First-principles data

We ran r2SCAN+rVV10 on GeBrCl$_2$ (P4/mmm) and found that its density is 3.07 g/cm³, its energy above competing phases is 335 meV/atom, its cohesive energy is 2.64 eV/atom and its states at Fermi level is 0.22 per eV per atom.

When RbFeN$_2$ (Fd$\bar{3}$m) is calculated with r²SCAN, the density is 4.53 g/cm³, the energy above competing phases is 181 meV/atom, the cohesive energy is 3.75 eV/atom and the states at Fermi level is 0.49 per eV per atom.

When Ba4Pb2Mg11F34 (P-1) is calculated with r²SCAN, the density is 4.71 g/cm³, the energy above competing phases is 1 meV/atom and the cohesive energy is 5.00 eV/atom.

We ran r²SCAN on K2LaS2 (P-3m1) and found that its density is 2.55 g/cm³, its cohesive energy is 4.04 eV/atom and its states at Fermi level is 0.402 per eV per atom.

We ran r2SCAN+U on Ca3Zn2V3O12 (I41/acd) and found that its density is 4.11 g/cm³ and its energy above competing phases is -1 meV/atom.

We ran r²SCAN on ZnIn$_2$Se$_3$ (R3m) and found that its density is 5.22 g/cm³, its energy above competing phases is 74 meV/atom and its cohesive energy is 2.97 eV/atom.

Experimentally, MoB (α, tetragonal, I41/amd) has a density of 8.77 g/cm³ (theoretical density). We ran r²SCAN on molybdenum monoboride (P2$_1$/m) and found that its density is 8.58 g/cm³, its energy above competing phases is 31 meV/atom, its cohesive energy is 6.39 eV/atom and its states at Fermi level is 0.51 per eV per atom.

When Y3BiAl2O9 (yttrium bismuth aluminum oxide) (#14) is calculated with r²SCAN, the density is 5.36 g/cm³, the energy above competing phases is 46 meV/atom and the cohesive energy is 6.39 eV/atom.

When Li$_3$(O$_2$)F (R$\bar{3}$m) is calculated with rev-vdW-DF2, the density is 2.40 g/cm³ and the energy above competing phases is 22 meV/atom.

When ZnIn2Ga2As4Te (P1) is calculated with r2SCAN+rVV10, the density is 5.55 g/cm³, the energy above competing phases is 35 meV/atom and the cohesive energy is 3.17 eV/atom.

We ran r2SCAN+U on Ag$_2$CuO$_4$ (P$\bar{1}$) and found that its density is 6.16 g/cm³, its energy above competing phases is 84 meV/atom and its states at Fermi level is 0.33 per eV per atom.

We ran r²SCAN on LaZn$_{13}$ (Fm$\bar{3}$c) and found that its density is 7.51 g/cm³, its energy above competing phases is -19 meV/atom, its cohesive energy is 1.90 eV/atom and its states at Fermi level is 0.25 per eV per atom.

We ran r²SCAN on BaPbSi (Pmn2$_1$) and found that its density is 6.00 g/cm³, its energy above competing phases is 48 meV/atom and its cohesive energy is 3.68 eV/atom.

When Ba$_2$PbSc$_2$S$_6$ (C2/c) is calculated with r²SCAN, the density is 4.59 g/cm³, the energy above competing phases is 39 meV/atom and the cohesive energy is 4.98 eV/atom.

In the lab, MoTe2 (hexagonal, P63/mmc) shows a density of 7.7 g/cm³ (298 K). We ran vdW-DF3-opt2 on 1T-molybdenum(IV) telluride and found that its density is 7.69 g/cm³, its energy above competing phases is 173 meV/atom and its states at Fermi level is 0.36 per eV per atom.

When NdNiGe$_2$ (Cmcm) is calculated with r²SCAN, the density is 7.80 g/cm³, the energy above competing phases is -34 meV/atom and the states at Fermi level is 0.42 per eV per atom.

Measurements on ScSi (Cmcm) find a density of 3.36 g/cm³ (CrB type). We ran r²SCAN on CrB-type scandium monosilicide (Cmcm) and found that its density is 3.36 g/cm³, its energy above competing phases is -78 meV/atom, its cohesive energy is 5.21 eV/atom and its states at Fermi level is 0.49 per eV per atom.

When (NH4)2SiF6 (Fm-3m) is measured, the density is 2.004 g/cm³ (cryptohalite, natural material). When cubic ammonium silicofluoride is calculated with rev-vdW-DF2, the density is 2.16 g/cm³.

We ran r²SCAN on AgMg$_2$ScS$_4$ (P2/m) and found that its density is 3.71 g/cm³, its energy above competing phases is 70 meV/atom and its cohesive energy is 4.25 eV/atom.

When YIn$_{11}$N$_{12}$ (P3m1) is calculated with r2SCAN+rVV10, the density is 6.80 g/cm³, the energy above competing phases is 26 meV/atom, the cohesive energy is 4.07 eV/atom and the states at Fermi level is 0.01 per eV per atom.

When BaNiTe$_2$ (Cmcm) is calculated with r²SCAN, the density is 5.72 g/cm³, the energy above competing phases is 184 meV/atom and the cohesive energy is 3.78 eV/atom.

When Ba$_2$GeP$_2$N$_6$ (C222$_1$) is calculated with r2SCAN+rVV10, the density is 5.39 g/cm³, the energy above competing phases is -9 meV/atom and the cohesive energy is 5.06 eV/atom.

When Rb$_4$Zn$_6$Ga$_4$SnSb$_{12}$ (I$\bar{4}$3m) is calculated with r²SCAN, the density is 5.58 g/cm³, the energy above competing phases is -2 meV/atom and the cohesive energy is 2.43 eV/atom.

We ran r²SCAN on CaNi$_2$O$_4$ (Pbcm) and found that its density is 5.25 g/cm³, its energy above competing phases is 25 meV/atom and its cohesive energy is 4.95 eV/atom.